DFT results

At the HSE06 level, YKSe2 (P-3m1) (on the lattice of YAgSe2) shows a calculated band gap of 2.6 eV.